Computed values

filled beta-Mn-type Mo₃Ni₂N, N-site O, 1 out of 4; r2SCAN+rVV10; substitutional energy: -0.84 eV
Ti5V3N2 in I4/mmm; HISS; speed of sound (shear waves, polycrystal): 4.877 km/s; elastic Debye temperature θ_D: 683.2 K
Pd5Cu2Sb in I4/mmm, (100) surface, 8.1 Å film; r2SCAN+SOC; work function Φ: 4.76 eV
orthorhombic BaPd₃Ge in Imma, No. 74, Ge-site Ga, 1 out of 6; DFT (PBEsol); substitutional energy: 0.06 eV
tetragonal Ta₃Mo₃CN₃ in P4mm, No. 99; DFT (r2SCAN); average DOS within approximately ±0.4 eV of the Fermi level: 0.382 states/eV per atom
hexagonal Ca₃STe₂ in P6₃/mmc, No. 194; DFT-LDA; hole conductivity effective mass (directional harmonic mean): 0.342 m_0
Y3Cu2Al in P4/mmm, neutral Al vacancy, 24-atom cell, from the pure elements; hybrid DFT (HSE06) (remark: doubtful: it includes the strain energy of another functional's geometry); formation energy: 1.77 eV
tetragonal CaFe₂Si₂(101) slab in I4/mmm, No. 139, 3.6 Å slab; DFT (r2SCAN); average nearest-neighbor distance: 2.410 Å; slab thickness between the outermost nuclei: 2.984 Å; shortest interatomic distance: 2.261 Å
monoclinic Ba₂Sr₈Mg in C2/m, No. 12; DFT (PBEsol); average DOS within approximately ±0.4 eV of the Fermi level: 1.345 states/eV per atom; G_Hill: 6.18 GPa; Hill-averaged Young's modulus: 15.87 GPa; ν (Hill average): 0.284; speed of sound (longitudinal, polycrystalline): 2.591 km/s; speed of sound (shear waves, polycrystal): 1.423 km/s
cubic MgZrRuRh in F4̄3m, No. 216; SevenNet-0 (machine-learned potential); volume per atom: 16.5 Å³/atom
orthorhombic La₂AgZn₄Ge₃ in C222, No. 21, Ge-site In (4-fold site), 1 out of 9; DFT (r2SCAN); substitutional energy: -0.01 eV
tetragonal SrZn₂As₂(101) slab in I4/mmm, No. 139, 11.5 Å slab; MS-PBEl; VBM depth below vacuum: 4.42 eV
tetragonal CoCu₃Al in I4mm, No. 107; DFT (PBEsol); ΔH_f: 0.02 eV atom⁻¹
hexagonal YCuSi in P6₃/mmc, No. 194; hybrid DFT (HSE06); average DOS within approximately ±0.2 eV of the Fermi level: 0.322 states/eV per atom
orthorhombic Li₂SrAsH(100) slab in Cmcm, No. 63, 8.4 Å slab; DFT (PBEsol); E_vac − E_CBM: 2.30 eV
orthorhombic ZrTiSi₂ in Pmn2₁, No. 31; DFT-LDA; average DOS within approximately ±0.2 eV of the Fermi level: 0.293 states/eV per atom